Simulation summary

yttrium iridium gallium germanide (Y3IrGa3Ge2) (P-62m, #189); r2SCAN; Y 4d PDOS at E_F (states/eV/Y atom): 0.39; Ir 5d PDOS at E_F (states/eV/Ir atom): 0.16; Ga 4s PDOS at E_F (states/eV/Ga atom): 0.013; Ga 4p PDOS at E_F (states/eV/Ga atom): 0.12; Ge 4s PDOS at E_F (states/eV/Ge atom): 0.013; Ge 4p PDOS at E_F (states/eV/Ge atom): 0.077
SrIr3Zn2 (P6/mmm); r2SCAN (remark: metallic, and in good metals electrons carry most of the heat); Pugh ratio (K/G): 4.09; compressional wave velocity: 4.10 km s⁻¹; transverse speed of sound: 1.76 km s⁻¹; Debye-averaged speed of sound: 1.99 km s⁻¹; Debye temperature: 228 K; minimum lattice contribution to the thermal conductivity: 0.63 W/m-K
YCuSn3 (Pbcm); r2SCAN; Y 4d PDOS at E_F (states/eV/Y atom): 0.65; Cu 3d PDOS at E_F (states/eV/Cu atom): 0.12; Sn 5s PDOS at E_F (states/eV/Sn atom): 0.048; Sn 5p PDOS at E_F (states/eV/Sn atom): 0.40
La7Pd5In6Ge3 (P-6); r2SCAN; V_zz(Ge): 10.2 ×10²¹ V/m²; EFG asymmetry (Ge): 0.33; Ge quadrupolar coupling magnitude: 48.1 MHz; highest pure quadrupole resonance frequency of germanium: 7.95 MHz
tin sulfide (SnS) (P4/nmm, #129); r²SCAN+rVV10; average QTAIM charge of Sn: 1.04 e; average QTAIM charge of S: -1.04 e
HfZrZn2Al (Amm2); r2SCAN; bulk modulus K: 118 GPa
Sc2Ir intermetallic (Fd-3m, #227); r2SCAN; Fermi-level DOS including spin-orbit effects: 1.15 per eV per atom; SOC-corrected cohesive energy: 5.59 eV atom⁻¹
C7H20Cl3CoN4O5 (Pc, #7); r²SCAN+rVV10; mean N Bader volume: 10.1 Å3; mean H Bader volume: 5.0 Å3; mean Co Bader volume: 8.0 Å3; mean C Bader volume: 7.3 Å3; mean O Bader volume: 16.3 Å3; mean Cl Bader volume: 21.1 Å3
calcium silver phosphide (CaAgP) (Pnma, #62); r2SCAN; dE_g/dP: 33.1 meV/GPa; computed band gap volume deformation potential: -2.41 eV; computed hydrostatic deformation potential of the lowest direct gap (dE/d ln V): -2.84 eV; bulk modulus: 72.7 GPa
barium calcium zinc fluoride (Ba2CaZn3F12) (R-3m, #166); r2SCAN; formation energy relative to the convex hull: 100 meV atom⁻¹; E_coh per atom: 4.49 eV atom⁻¹; volumetric mass density: 4.78 g/cm³
Mg4RhGa intermetallic (I4/mcm, #140); r2SCAN (remark: metallic, and in good metals electrons carry most of the heat); Pugh ratio (K/G): 3.26; compressional wave velocity: 4.76 km s⁻¹; transverse speed of sound: 2.22 km s⁻¹; Debye-averaged speed of sound: 2.50 km s⁻¹; Debye temperature: 278 K; minimum lattice contribution to the thermal conductivity: 0.71 W/m-K
potassium neptunium vanadium telluride (K4Np3VTe8) (R-3m, #166); r²SCAN+rVV10; magnitude of the Np spin magnetic moment with spin-orbit coupling: 3.51 Bohr magnetons; magnitude of the V spin magnetic moment with spin-orbit coupling: 2.65 Bohr magnetons
Ca2AgZn intermetallic (P2_1/m, #11); r2SCAN; distance between the nearest silver and zinc atoms: 2.69 Å; distance between the nearest calcium and silver atoms: 3.16 Å
Hf4SnC2Bi (P-6m2); r2SCAN; distance between the nearest hafnium and carbon atoms: 2.28 Å; distance between the nearest hafnium and tin atoms: 3.07 Å; distance between the nearest hafnium and bismuth atoms: 3.09 Å
CsSbTeO6 (Imma, #74); r2SCAN; volume per atom: 14.9 A^3/atom
Sr2CaPt7B2 (R-3m); r2SCAN; resistivity–mean free path product along the worst axis: 48.4 ×10⁻¹⁶ Ω m²